Computed values

amorphous multicomponent oxide with In, Ga and Zn cations in a mole ratio of 1:1:2, Ga atom (with a share of the trapped electrons; neighbours O at 1.84, 1.86 and 1.90 Å; nearest metal Zn at 2.55 Å; 1.73 Å from the defect) at an O vacancy (charge 0; the missing O was bonded to 1 In, 1 Ga and 2 Zn; nearest metals Ga at 1.7 Å, Zn at 1.7 Å, In at 1.8 Å, Zn at 2.3 Å and In at 3.4 Å); DFT (r2SCAN) (remark: such values missed their lab check; a learned potential made the glass); ⁷¹Ga quadrupole coupling C_Q (eQV_zz/h): -10.2 MHz; quadrupolar asymmetry: 0.44
hydroxylated monoclinic HfO$_2$ (001) facet with 7.6 μ-OH groups per nm², C atom (in C6H18N3Sn; bonded to 3 H and N; C-N 1.48 Å; one of 5 alike) of the adsorbed product of the step O-H* + Sn(NMe2)4 → O-Sn(NMe2)3* + HNMe2, θ = 0.95 nm⁻²; HSE06 ΔSCF on r2SCAN+rVV10 geometries (remark: its lab check passed, but had no case like this; the product may have lower forms); carbon 1s ionisation energy referred to the adsorbate-free surface's vacuum level after calibration against a single measured line: 290.20 eV
gas-phase reaction AlCl2(Me-amd) → AlCl(Me-amd) + Cl, Me-amd: N,N'-dimethylacetamidinato; r2SCAN-D4//PBE0-D3(BJ) (remark: not checked against measurements; a structure keeps a stray imaginary mode); ΔH$_{diss}$(298 K) of the bond: 509.9 kJ mol⁻¹
low-density amorphous InGaZnO$_4$ (4.75 g/cm³), O atom (neighbours Ga at 1.84 Å (which has 4 O), Zn at 1.89 Å (3 O), In at 2.09 Å (4 O); 2.82 Å from the defect) at an O vacancy (charge +2; the missing O was bonded to 1 In, 1 Ga and 1 Zn; nearest metals In at 2.3 Å, Zn at 2.4 Å, Ga at 2.7 Å, Zn at 2.9 Å and Zn at 3.5 Å); r2SCAN ΔSCF (remark: not checked against measurements; a learned potential made the glass; includes a lasting rearrangement of the glass; without the cell's charged background, about 0.2 eV higher per unit of positive charge); O 1s BE shift vs. mean O BE of the defect-free film: 0.98 eV
As substituting for Si at the Σ5 (310)[001] symmetric tilt grain boundary in diamond-cubic Si, substituting for Si 0.4 Å from the boundary plane, charge 0, one solute atom per 0.94 nm²; DFT (r2SCAN) (remark: not checked against measurements; a carrier is delocalized, so it depends on the cell's size); E$_{seg}$ relative to a substitutional site in bulk Si (negative if bound): -0.05 eV
gaseous Ru(CH3C(CH2)CHC(CH2)CH2)(EtCp); ωB97M-V//ωB97X-D3(BJ); multiplicity of the electronic ground state: 2
Al vacancy on Al/Cu-terminated D513 Cu2Al3(11-20), bulk-truncated surface; RPBE + transition-state theory with r2SCAN vibrations (remark: the same calculation in r2SCAN missed its lab check on pure metals' adatoms; this ideal face wouldn't be stable in equilibrium); log10 D$_{defect}$ (cm²/s) at 300 °C, ⊥ [001]: -7.7; log10(δD_s / cm³ s⁻¹) at 100 °C across [001], stoichiometric crystal: -28.4; log10(δD_s / cm³ s⁻¹) at 300 °C across [001], stoichiometric crystal: -21.7; log10(δD_s / cm³ s⁻¹) at 400 °C across [001], stoichiometric crystal: -19.9
Si vacancy near the interface of SiO2 on Si(001) under 1.5% biaxial compression, 2.1 Å into Si from interface 1, 4-fold Si-coordinated site; hybrid DFT (HSE06) (remark: one site in one model); net magnetic moment (spin only) in charge state +2: 0.00 μB; smallest Si-Si interatomic distance across the vacant site (charge state +2): 2.42 Å
Al$_2$O$_3$ film on the In-terminated InP(001) substrate, mean line of the regular In atoms inside the InP in a stack; r2SCAN ΔSCF on HSE06 geometries (remark: one small model of the interface); In 3d binding energy relative to gas-phase InCl$_3$ (solid referenced to the InP valence band maximum, gas to the vacuum level): -9.52 eV
BaF$_2$ surface with (111) orientation, reaction Ba* + 2 F* → Ba vacancy + BaF2(g) at a top Ba atom (originally bonded to 7 F), in-plane supercell area: 1.48 nm2; HSE06-D3(BJ)//r2SCAN+rVV10 (remark: not checked against measurements); energy required for desorption of the etch product: 5.87 eV
amorphous indium gallium oxide with an atomic In:Ga ratio of 1:1, 36 Ga atoms, quenched structure 1, no defects; HSE06 on r2SCAN geometries (remark: such values missed their lab check; a learned potential made the glass); mean absolute ⁷¹Ga NQCC (C_Q) over all Ga nuclei: 16.9 MHz; mean absolute ⁷¹Ga C_Q of the 21 GaO4 sites: 18.1 MHz; mean absolute ⁷¹Ga C_Q of the 13 GaO5 sites: 14.6 MHz
clean Pt(111) surface, bis(dimethylamino)dimethylsilane adsorbed, surface cell area 1.07 nm², p = 10 Pa; transition-state theory on optB88-vdW//r2SCAN+rVV10 (remark: not checked against measurements; its electronic state is in doubt); lg θ$_{eq}$ for molecular adsorption at 250 °C, with no reactions considered: -1.3
NH$_3$_ad on the rhodium (111) facet already bearing Cp ligands at a surface density of 1.3 nm⁻², periodic surface cell of 1.57 square nanometres; rev-vdW-DF2 (remark: this method missed its lab check on clean surfaces; the clean surface's cell may differ in width); shift in adsorption energy vs. the clean surface (positive if weaker): 0.17 eV
gaseous MoMeF3, name: trifluoro(methyl)molybdenum; r2SCAN-D4//ωB97X-D3(BJ) (remark: the singlet is spin-contaminated, so the true gap is probably about twice this); triplet-to-singlet electronic energy change: 0.45 eV
R-type (parallel) bilayer GaS with the stacking sequence AbbA BccB, planes listed from the bottom, A/B/C for anions, vertical displacement field given as D/ε0, positive values point upward, atomic coordinates frozen; rev-vdW-DF2 (remark: not checked against measurements); α$_⊥$/(ε_0A) (electronic polarizability normalized by area A, slope of potential step vs. field): 12.77 Å
rutile SnO$_2$, O$_\text{i}$, charge state 0, C2 symmetry; RPBE at r2SCAN's lattice; bond length r(O–O) in the defect center: 1.517 Å
gas-phase reaction Hf(MeCp)2Me(OMe) → Hf(MeCp)2HMe + HCHO; transition-state theory on r2SCAN-D4//PBE0-D3(BJ) (remark: not checked against measurements; the saddle lies below the separated products); log10 of the high-pressure-limit rate constant in s⁻¹ at 200 °C: -13.6; log10 of the high-pressure-limit rate constant in s⁻¹ at 300 °C: -9.0; log10 of the high-pressure-limit rate constant in s⁻¹ at 400 °C: -5.7
N-for-O substitution in a monoclinic HfO$_2$(010) stack with TiN(001) electrodes on both sides and 3.7 extra O per nm², interface #1, 2.1 Å from the electrode's outermost atomic layer, first shell of 2 Hf and 1 Ti, 9.4×10¹³/cm²; DFT (PBEsol) (remark: one site in one model); Bader charge transfer from defect to electrode, in electrons gained by the electrode: -0.22; Bader charge on N: -1.54 e
free-standing (101) slab of tetragonal (P42/nmc) ZrO$_2$ with 5 cation layers, indexing cell: 3.6 × 3.6 × 5.2 Å, surface substitution: O → 2 F, count on each face: 4 per 45 Å² cell; r2SCAN+rVV10 (remark: not checked against measurements; it may have no barrier to the lower form; only metastable); magnitude of the in-plane cation–anion polar displacement at the film center: 0.037 Å; out-of-plane cation–anion polar displacement magnitude δ$_⊥$ at the film center: 0.000 Å
CH$_3$CH$_2$CH adsorbed on the Al-terminated (110) surface of γ-TiAl; RPBE//rev-vdW-DF2 (remark: the same calculation in rev-vdW-DF2 missed its lab check); formation energy relative to CH$_4$(g) and H$_2$(g): 2.92 eV
4H-SiC (P63mc), C on Si's site next to N on C's site, 4H polytype, charge +1, on the Si site with 4 C at 1.88 to 1.89 Å and the C site with 4 Si at 1.88 to 1.90 Å, atom: N with 3 Si at 1.78 Å, part of the defect; r2SCAN ΔSCF (remark: such values missed their lab check); N 1s BE shift referenced to the nitrogen-on-carbon defect with charge +1: -1.61 eV; initial-state N 1s binding-energy shift with respect to the N_C defect with charge +1: -1.74 eV; final-state contribution to the N 1s core-level shift relative to N on the C site in charge state +1: 0.13 eV
amorphous Al$_2$O$_3$ surface with OH at an areal density of 7.2 nm⁻², Cl atom (bonded to Si; accepting an H bond from O; one of 2 alike) of intact adsorbed Si(nPr)Cl3, θ = 0.90 nm⁻²; HSE06 ΔSCF on r2SCAN+rVV10 geometries (remark: not checked against measurements; one small patch, and a learned potential made the glass; the surface is metastable, as it has a lower form; at best metastable, as a reacted form is lower; a bond of the surface opens); core-level Cl 2p3/2 binding-energy shift (relative to Cl bonded to Si in gaseous Si(nPr)Cl3): -2.64 eV
the reaction Al(N(CH3)2)I* → AlI* + N(CH3)2* on Al/Sc-terminated Al3Sc(111); rev-vdW-DF2 (remark: this method missed its lab check); reaction barrier measured from the adsorbed reactant: 0.71 eV
an adlayer of Cp on Si-terminated C49-TiSi2(021) (axes a < c < b), 1.36 nm² cell; rev-vdW-DF2; Φ(θ = 0.7 nm⁻²): 4.55 eV; adsorbate Bader charge, averaged over the adlayer, at 0.7 adsorbates/nm²: -0.61 e; Φ(θ = 1.5 nm⁻²): 4.25 eV; adsorbate Bader charge, averaged over the adlayer, at 1.5 adsorbates/nm²: -0.64 e; Φ(θ = 2.2 nm⁻²): 4.00 eV; adsorbate Bader charge, averaged over the adlayer, at 2.2 adsorbates/nm²: -0.95 e
chlorine at the coincidence-lattice interface between the (111) face of Ir and the (001) face of TiN, 1 solute per 1.02 nm², 16:11 surface unit cell match, twist angle 4.3°, TiN strain 3.6% and 0.3%; DFT (r2SCAN) (remark: not checked against measurements; an idealized interface, with no sites tried inside the TiN); solute free-surface segregation energy, Ir fracture surface vs bulk Ir substitutional site (negative if favourable): -6.28 eV
CF$_2$C(O)CHC(CF$_3$)O_ads on ruthenium (0001); rev-vdW-DF2 (remark: this method missed its lab check); ΔE$_{form}$ (ref. H$_2$O(g), CH$_4$(g), HF(g), H$_2$(g)): 7.57 eV
MoO$_2$(NH$_3$)Cl on Mo/N-terminated β-Mo$_2$N(001); rev-vdW-DF2 (remark: this method missed its lab check; some starts fell apart, so it may be short-lived); formation energy with Mo(s), HCl(g), NH$_3$(g), H$_2$O(g) and H$_2$(g) as reference species: -4.87 eV
(001)-oriented anatase TiO$_2$ after surface hydroxylation (4.7 × 10¹⁴ terminal OH groups/cm²), surface O atom (bonded to Ti, and to Ti of the adsorbate; 0.3 Å above the adsorbate-free surface's top heavy atom) beside the adsorbed product of the step O-Ti(OiPr)3* + H2O → O-Ti(OH)(OiPr)2* + iPrOH (earlier: Ti(OiPr)4 binds at O-H and loses OiPr as iPrOH), θ = 0.78 nm⁻²; r2SCAN+rVV10 (remark: the real surface's full reconstruction is left out; the product may have lower forms); bond distance R(O–Ti): 1.80 Å; d(O–Ti_ads): 1.82 Å
InBr + Br channel of gas-phase InBr$_2$ dissociation; ωB97M-V//ωB97X-D3(BJ) (remark: not checked against measurements); bond dissociation energy D_0: 1.39 eV
amorphous Ga$_2$O$_3$, O atom (neighbours Ga at 1.85 Å (which has 4 O), Ga at 1.94 Å (4 O), Ga at 1.99 Å (5 O)), quenched sample no. 3, free of defects, convolved with a 1 eV broadening function, energies calibrated on the observed peak of ZnO; r2SCAN with half a core hole (remark: not checked against measurements; a learned potential made the glass); O K-edge σ$_{abs}$ at peak 1 of 3: 1.36 Mb; O K-edge XAS intensity at the top of peak 2 of 3 (as a cross section): 1.07 Mb; O K-edge XAS peak height (absolute cross section, 3rd of 3 peaks): 0.86 Mb
quartz (SiO$_2$) (P3$_2$21, #154), Zr$_\text{Si}$, charge -1, spin 1/2, about C2 symmetry, nucleus: Zr with 4 O at 2.00 to 2.02 Å, part of the defect and with the most spin; DD-PBE0 on HSE06 geometries (remark: not checked against measurements; a lower, rearranged state exists); ⁹¹Zr quadrupole coupling constant C$_Q$: -64.0 MHz
ZnSe (F$\bar{4}$3m, #216), positive Frank partial dislocation, b = 1/3⟨111⟩, ξ = ⟨110⟩, SF plane (111), best core geometry from the search, dipole configuration under periodic boundary conditions, core spacing 20 Å; DFT (r2SCAN) (remark: not checked against measurements); minimum bond angle at the Se core: 75 deg; widest bond angle at the selenium core: 159 deg; minimum Voronoi atomic volume deviation from the bulk value in the Se dislocation core: -7.0 %; maximum Voronoi volumetric strain of an atom at the Se core, relative to bulk: 13.5 %